Simulation summary

Task: estimate the DFT-r2SCAN result for Na2In3Ge [No. 8].
Answer: ε2^inter(0.5 eV) 18, ε2^inter(0.75 eV) 13, ε2^inter(1 eV) 17, ε2^inter(1.25 eV) 19, ε2^inter(1.5 eV) 18 and ε2^inter(2 eV) 24

Q: What does r2SCAN+U give for Cr3B7O13F [No. 219]?
A: The density of states effective mass for electrons is 21 m_e, the effective conduction band density of states (300 K) is 2.5e+21 cm^-3, the separation between the lowest conduction band and the next one of the same spin is 0.00 eV, the valence-band density-of-states effective mass is 33 m_e, the effective density of states in the valence band at 300 K is 4.8e+21 cm^-3 and the VB1–VB2 splitting in the spin channel of the VBM is 0.00 eV.

Q: What does DFT-r2SCAN give for Cs2KPa2O7 [No. 139]?
A: The net spin moment is 0.06 Bohr magnetons per atom.

Task: estimate the r2SCAN+rVV10 result for CaPdCl6 [No. 163].
Answer: electron band mass 7.40 m_e

Q: What does DFT-r2SCAN give for Sr4SnBi [No. 123]?
A: The net spin moment is 0.12 Bohr magnetons per atom.

Q: What does DFT-r2SCAN give for Li2Ga7 [No. 8]?
A: The average volume per atom is 18.9 Å^3/atom.

Task: estimate the DFT-r2SCAN result for Ca3ZnGe3 [No. 12] (remark: metallic, and in good metals electrons carry most of the heat).
Answer: K/G 1.35, longitudinal sound velocity vL 5.07 km/s, shear sound velocity 3.09 km/s, mean sound velocity vm 3.42 km/s, characteristic Debye temperature Θ 359 K and minimum lattice thermal conductivity κ_min 0.78 W m⁻¹ K⁻¹

Task: estimate the DFT-r2SCAN result for BaSn(AsO4)2 [No. 12].
Answer: As-site Vzz -7.19 ×10²¹ V/m², asymmetry parameter η of the As EFG tensor 0.05, absolute value of the nuclear quadrupole coupling constant of arsenic 54.1 MHz and highest ν_NQR(As) 27.1 MHz

Q: What does DFT-r2SCAN give for Ba2AgZn3Ge4 [P-4m2]?
A: The ε2^inter(0.5 eV) is 74, the ε2^inter(0.75 eV) is 43, the ε2^inter(1 eV) is 22, the ε2^inter(1.25 eV) is 11, the ε2^inter(1.5 eV) is 8.6 and the ε2^inter(2 eV) is 16.

Q: What does DFT-r2SCAN give for TiWCr [No. 107]?
A: The theoretical band gap with SOC is 0.00 eV.

Task: estimate the DFT-HSE06 result for strontium pyroborate (Sr2B2O5) [No. 14].
Answer: theoretical Eg^dir 6.09 eV and theoretical band gap with SOC 6.09 eV

Q: What does r2SCAN+rVV10 give for CeInTe2 [No. 166]?
A: The electron band mass is 13.00 m_e.

Task: estimate the DFT-r2SCAN result for Ti5Bi2As2 [No. 64].
Answer: DOS(EF) 0.63 per eV per atom

Task: estimate the r2SCAN+rVV10 result for CsEuS2 [No. 194].
Answer: σ_abs/V for a small spherical nanoparticle in water at λ = 400–700 nm 5.3 μm²/μm³ and σ_abs/V for a small spherical nanoparticle in water at λ = 700–1350 nm 4.9 μm²/μm³

Q: What does DFT-r2SCAN give for Hf5Co6Al [No. 71]?
A: The plasma frequency is 2.77 eV, the square root of the mean-square Fermi velocity is 3.74 ×10⁵ m/s, the figure of merit ρ0λ is 25.9 ×10⁻¹⁶ Ω m², the minimum plasma frequency is 2.51 eV, the largest principal value of ωp is 3.15 eV and the ρλ along the most favorable axis is 21.2 ×10⁻¹⁶ Ω m².

Task: estimate the DFT-r2SCAN result for CaRhIrO6 [No. 163].
Answer: O-site Vzz -5.86 ×10²¹ V/m², asymmetry parameter η of the O EFG tensor 0.98, absolute value of the nuclear quadrupole coupling constant of oxygen 3.62 MHz and highest ν_NQR(O) 0.962 MHz